gaseous ZnMe(nBu) (name: butyl(methyl)zinc) was studied in binary-encounter-Bethe (BEB) theory on Hartree-Fock orbitals with an ωB97M-V threshold (remark: not checked against measurements), where its total electron impact ionisation cross-section at 10 eV equals 0.188 Å², its total electron impact ionisation cross-section at 12 eV equals 0.603 Å², its total electron impact ionisation cross-section at 15 eV equals 2.14 Å², its total electron impact ionisation cross-section at 20 eV equals 5.82 Å², its total electron impact ionisation cross-section at 30 eV equals 11.2 Å² and its total electron impact ionisation cross-section at 50 eV equals 15.6 Å².

Y–Ti co-doped polar o-phase Hf0.5Zr0.5O2 (Pca2_1) with Y on 6.25% and Ti on 3.12% of cation sites, compensated by vacancies on 1.56% of O sites (fully relaxed, single Zr15Hf14Y2TiO63 SQS) was studied in DFT-LDA, where its orientationally averaged static dielectric constant, clamped cell equals 24.0, its ε_11^S (static, a = long axis) equals 20.5, its ε_22^S (static) equals 25.1 and its static k value along the polar c axis at fixed strain equals 26.4.

The reaction N-H* + Ru(tmm)(CO)3 → N-Ru(CO)3(tmm·H)* (Ru(tmm)(CO)3 = tricarbonyl(trimethylenemethane)ruthenium) at a full inhibitor layer of HCOOH (bound by HCOOH + NH2* → CHO2* + NH3; 4.3 per nm²), less one molecule per cell, on a-Si3N4 surface bearing 4.3 NH2 groups and 4.3 NH groups per nm² (1.16 nm² periodic slab, gas held at 10 Pa) was studied in transition-state theory on rev-vdW-DF2//r²SCAN+rVV10 (remark: not checked against measurements; from a constrained structure, not a true saddle; its edge-sharing tetrahedra may be unusually reactive; one patch of a glass that a learned potential made; the product can fall back, so it assumes a further step that takes 1 s; the slab has a lower form; the true top may be higher; with estimated vibrations), where its log10(net TOF / s⁻¹) at 150 °C, without competing reactions equals -14.9, its log10(net TOF / s⁻¹) at 250 °C, without competing reactions equals -14.6 and its log10(net TOF / s⁻¹) at 350 °C, without competing reactions equals -14.4.

gaseous La(OMe) (name: methoxolanthanum) was studied in B2GP-PLYP-D3(BJ)//ωB97X-D3(BJ) (remark: not checked against measurements; not a one-electron transition, so may not be a spectrum's first strong band), where its vertical ionization potential equals 5.40 eV.

the decomposition of surface-bound CH2CH(CH2)O to surface-bound CH2CHCH2 and oxygen adatom on Ir(211) was studied in RPBE//rev-vdW-DF2 (remark: not checked against measurements), where its surface reaction energy ΔE, each adsorbate in its own cell equals -1.56 eV.

Within r²SCAN + spin-orbit coupling + Boltzmann transport with a constant mean free path, BaCu2P4 (space group Fddd) (relaxed using the r2SCAN functional, a the shortest axis and c the longest) (remark: the same calculation in r2SCAN missed its lab check) is found to have an ordinary R_H at 295 K (H ∥ a, low-field limit, negative if electron-like) of -7.82 ×10⁻¹⁰ m³/C, an ordinary low-field Hall coefficient R_H for B ∥ b at 295 K (negative for electrons) of 6.98 ×10⁻¹⁰ m³/C, an initial slope dρ_H/dB of the ordinary Hall resistivity at 295 K for B ∥ c (negative if electron-like) of 5.52 ×10⁻¹⁰ m³/C and a directionally averaged low-field Hall coefficient R_0 at T = 295 K of 1.56 ×10⁻¹⁰ m³/C.

A Ru interstitial defect in sapphire (alumina) (total spin moment of 1 μB in the +3 charge state and 0 μB in the +2 charge state, with a metastable structure in the +3 charge state) was studied in DD-r²SCAN (remark: such values missed their lab check), where its PL band width W(0 K) for electron capture by the +3 state equals 0.77 eV and its emission bandwidth at 0 K for hole capture by a center of charge +2 equals 0.75 eV.

Within B3LYP-D4/C-PCM, the intermediate in the aqueous oxidation of the Si-Si bond of Si(SiH3)(NH2)(OH)-SiH3 (a cluster model of silicon with nitrogen) by HO2⁻ (3 further explicit waters, etchant at 1 mol/L, multistep oxidation; at this point: adduct) is found to have a silicon–silicon separation along the bond to the leaving group of 2.385 Å.

Within r²SCAN+rVV10, the reaction Mo(C6H6)2 → C12H11Mo* + H* (by C-H scission) at a full inhibitor layer of bis(dimethylamino)dimethylsilane (bound by SiMe2(NMe2)2 → SiC6H17N2* + ½ H2; 2.0 per nm²), less one molecule per cell, on clean (110) surface of molybdenum (1.54 nm² surface unit cell) (remark: an unconfirmed saddle; its electronic state is in doubt; the inhibitors move aside, over an unknown barrier) is found to have a q_B(reacting Mo, TS) from Bader charge analysis of 0.29 e, a q_B(reacting C, TS) from Bader charge analysis of -0.39 e and a q_B(reacting H, TS) from Bader charge analysis of -0.17 e.

Within RPBE//rev-vdW-DF2, the reaction CH3CH2OH* → CH2CH2OH* + H* on Ru(0001) (remark: not checked against measurements) is found to have a surface reaction energy ΔE, each adsorbate in its own cell of 0.13 eV.

the first transition state in the aqueous cleavage of the Si-Cl bond of SiCl2(OH)-Cl by HF2⁻ (3 further explicit waters, etchant at 1 mol/L, associative path; at this point: Si-F forms and H transfer) was studied in B3LYP-D4/C-PCM, where its distance between the central Si and the leaving Cl equals 2.072 Å, its magnitude of the imaginary vibrational frequency equals 185 cm⁻¹, its Si-F distance (forming bond) equals 2.343 Å and its angle between the forming bond and the leaving-group bond equals 80 deg.

Si–O bond cleavage in SiF3-OSi(OSiH3)3 (a cluster model of SiO2) by HF2⁻ in aqueous solution (3 additional explicit water molecules, 1 M etchant, associative mechanism) was studied in ωB97M-V/C-PCM//B3LYP-D4 (remark: this method missed its lab check; no saddle was found, so a constrained structure stands in for it), where its G(TS1) − G(separated reactants) for Si–F formation at 25 °C equals 32.1 kJ mol⁻¹ and its ΔG(isolated reactants → Si–O cleavage TS4) at 25 °C equals -18.2 kJ mol⁻¹.

One H2O molecule in B/P co-doped amorphous silica (3 B and 2 P per 14 Si, Si28B6P4O75 supercell) (min.-energy site, 1 cell, d(center–nearest atom) = 1.99 Å in pristine glass, min. contact d(H···O) = 1.54 Å) was studied in r²SCAN+rVV10 (remark: not checked against measurements; the glass is a bond-switching model), where its E(host + dissolved gas) − E(host) − E(free gas) equals -1.04 eV and its zero-point correction to the dissolution energy equals 0.15 eV.

Within HSE06-D3//r²SCAN+rVV10, MgCp2 adsorbed on bare rutile SnO2(110) (molecular adsorption, coverage 0.78 nm⁻²) (remark: not checked against measurements; partly dissociated, with a bond stretched by over 18%; depends on the slab's thickness) is found to have an adsorption energy, negative when adsorption is favourable of -3.49 eV.

the aqueous conversion of [AgI3]²⁻ (trigonal planar, singlet) to [AgI3(H2O)]²⁻ (tetrahedral, singlet) (water in the balanced reaction taken as liquid) was studied in ωB97M-V/SMD//B3LYP-D4 with 12 explicit outer waters and a learned potential's vibrations (remark: not checked against measurements; unsure by about 10 kJ/mol), where its standard Gibbs energy change (ΔG°, 25 °C) equals 2.0 kJ mol⁻¹.

Within r²SCAN on HSE06 geometries, a C-for-Si substitution complexed with a Sn-for-Si substitution in low quartz (silica) (charge +1, spin 1/2, about C1 symmetry, nucleus: C with 3 O at 1.26 to 1.29 Å, part of the defect, 2.53 Å from the atom with the most spin) is found to have a local spin population from Voronoi analysis of -0.001 electrons.